DFT results

Calculations on Bi2Ga2Al2O9 (Pbam) with DFT-r2SCAN yield a hole eff. mass (a direction) of 1.1 m₀, an effective mass of holes in the b direction of 5.1 m₀ and a hole effective mass along [001] of 5.6 m₀.